DFT results

When substitutional Hf on the Ta site (site 2 of 3) in TiTa3Mo4 in P4/mmm (site fraction 1/12) is calculated with BEEF-vdW, the DOS near E_F (about ±0.4 eV) is 1.116 states/eV per atom. We ran HSEsol on the Hg2SeTe (110) surface in I-42d (film 4.5 angstroms in thickness) and found that its calculated minimum direct band gap is 1.875 eV. When Co2PtNiAl2 in P4mm is calculated with r²SCAN, the net magnetic moment μ is 0.27 μ_B/atom. We ran EAM (force field) on AgCu9 in Cmmm and found that its softest optical mode frequency at q = 0 (negative if unstable) is 92.11 1/cm.